Calculations on tetragonal Ca2SiTe4 (space group I-42m, #121) with DFT-r2SCAN yield a cell volume per atom of 42.2 Å3/atom.
With N12, we obtain for monoclinic Ca2LaSe3 (space group C2/m, #12) a cell volume per atom of 26.0 Å3/atom.
Calculations on orthorhombic CdPb3S2Se2 (space group Pmm2, #25) with DFT-PBEsol yield a cell volume per atom of 25.5 Å3/atom.
With AM05, we obtain for orthorhombic TiZnAl (space group Immm, #71) a cell volume per atom of 15.0 Å3/atom.